Simulation summary

Ta3Pt2N [P4132]
functional: DFT-r2SCAN
imaginary dielectric function ε2 (interband only) at 3 eV: 16
imaginary dielectric function ε2 (interband only) at 5 eV: 11

L12 CoNi3 [Pm-3m]
functional: DFT-r2SCAN
imaginary dielectric function ε2 (interband only) at 0.5 eV: 57
imaginary dielectric function ε2 (interband only) at 0.75 eV: 47
imaginary dielectric function ε2 (interband only) at 1 eV: 36
imaginary dielectric function ε2 (interband only) at 1.25 eV: 30
imaginary dielectric function ε2 (interband only) at 1.5 eV: 31
imaginary dielectric function ε2 (interband only) at 2 eV: 21

Sr2PdAgIn4 [Amm2]
functional: DFT-r2SCAN
imaginary dielectric function ε2 (interband only) at 3 eV: 12
imaginary dielectric function ε2 (interband only) at 5 eV: 3.8

Mg2AgAl3 [R-3m]
functional: DFT-r2SCAN
imaginary dielectric function ε2 (interband only) at 0.5 eV: 109
imaginary dielectric function ε2 (interband only) at 0.75 eV: 115
imaginary dielectric function ε2 (interband only) at 1 eV: 64
imaginary dielectric function ε2 (interband only) at 1.25 eV: 40
imaginary dielectric function ε2 (interband only) at 1.5 eV: 28
imaginary dielectric function ε2 (interband only) at 2 eV: 23

PaSe5 [Cmcm]
functional: r2SCAN+rVV10
imaginary dielectric function ε2 (interband only) at 0.5 eV: 1.7
imaginary dielectric function ε2 (interband only) at 0.75 eV: 4.8
imaginary dielectric function ε2 (interband only) at 1 eV: 6.0
imaginary dielectric function ε2 (interband only) at 1.25 eV: 7.8
imaginary dielectric function ε2 (interband only) at 1.5 eV: 5.2
imaginary dielectric function ε2 (interband only) at 2 eV: 5.1

TiRh6Ga [P4/mmm]
functional: DFT-r2SCAN
imaginary dielectric function ε2 (interband only) at 3 eV: 24
imaginary dielectric function ε2 (interband only) at 5 eV: 6.6

SrAgSn3 [I4mm]
functional: DFT-r2SCAN
imaginary dielectric function ε2 (interband only) at 0.5 eV: 43
imaginary dielectric function ε2 (interband only) at 0.75 eV: 33
imaginary dielectric function ε2 (interband only) at 1 eV: 27
imaginary dielectric function ε2 (interband only) at 1.25 eV: 21
imaginary dielectric function ε2 (interband only) at 1.5 eV: 18
imaginary dielectric function ε2 (interband only) at 2 eV: 22

Rh2Te [Pnma]
functional: DFT-r2SCAN
imaginary dielectric function ε2 (interband only) at 0.5 eV: 34
imaginary dielectric function ε2 (interband only) at 0.75 eV: 33
imaginary dielectric function ε2 (interband only) at 1 eV: 34
imaginary dielectric function ε2 (interband only) at 1.25 eV: 33
imaginary dielectric function ε2 (interband only) at 1.5 eV: 26
imaginary dielectric function ε2 (interband only) at 2 eV: 21

Ta3Si [I-4]
functional: DFT-r2SCAN
imaginary dielectric function ε2 (interband only) at 0.5 eV: 79
imaginary dielectric function ε2 (interband only) at 0.75 eV: 55
imaginary dielectric function ε2 (interband only) at 1 eV: 42
imaginary dielectric function ε2 (interband only) at 1.25 eV: 36
imaginary dielectric function ε2 (interband only) at 1.5 eV: 29
imaginary dielectric function ε2 (interband only) at 2 eV: 24

CaBi2Cu2O4Se2 [I4/mmm]
functional: r2SCAN+rVV10
imaginary dielectric function ε2 (interband only) at 3 eV: 1.0
imaginary dielectric function ε2 (interband only) at 5 eV: 5.9

ScNbFe2 [Fm-3m]
functional: DFT-r2SCAN
imaginary dielectric function ε2 (interband only) at 3 eV: 21
imaginary dielectric function ε2 (interband only) at 5 eV: 12

Ta3W [Cmmm]
functional: DFT-r2SCAN
imaginary dielectric function ε2 (interband only) at 0.5 eV: 59
imaginary dielectric function ε2 (interband only) at 0.75 eV: 23
imaginary dielectric function ε2 (interband only) at 1 eV: 13
imaginary dielectric function ε2 (interband only) at 1.25 eV: 11
imaginary dielectric function ε2 (interband only) at 1.5 eV: 9.8
imaginary dielectric function ε2 (interband only) at 2 eV: 15

NiCu6Au [P4/mmm]
functional: DFT-r2SCAN
imaginary dielectric function ε2 (interband only) at 0.5 eV: 89
imaginary dielectric function ε2 (interband only) at 0.75 eV: 88
imaginary dielectric function ε2 (interband only) at 1 eV: 40
imaginary dielectric function ε2 (interband only) at 1.25 eV: 26
imaginary dielectric function ε2 (interband only) at 1.5 eV: 19
imaginary dielectric function ε2 (interband only) at 2 eV: 14

CaAuSi [Pnma]
functional: DFT-r2SCAN
imaginary dielectric function ε2 (interband only) at 0.5 eV: 15
imaginary dielectric function ε2 (interband only) at 0.75 eV: 23
imaginary dielectric function ε2 (interband only) at 1 eV: 24
imaginary dielectric function ε2 (interband only) at 1.25 eV: 17
imaginary dielectric function ε2 (interband only) at 1.5 eV: 10
imaginary dielectric function ε2 (interband only) at 2 eV: 12

RuIr6Zn [P4/mmm]
functional: DFT-r2SCAN
imaginary dielectric function ε2 (interband only) at 0.5 eV: 132
imaginary dielectric function ε2 (interband only) at 0.75 eV: 80
imaginary dielectric function ε2 (interband only) at 1 eV: 84
imaginary dielectric function ε2 (interband only) at 1.25 eV: 81
imaginary dielectric function ε2 (interband only) at 1.5 eV: 82
imaginary dielectric function ε2 (interband only) at 2 eV: 44

Y2Au2Bi [P4/mbm]
functional: r2SCAN+rVV10
imaginary dielectric function ε2 (interband only) at 0.5 eV: 35
imaginary dielectric function ε2 (interband only) at 0.75 eV: 39
imaginary dielectric function ε2 (interband only) at 1 eV: 41
imaginary dielectric function ε2 (interband only) at 1.25 eV: 32
imaginary dielectric function ε2 (interband only) at 1.5 eV: 28
imaginary dielectric function ε2 (interband only) at 2 eV: 20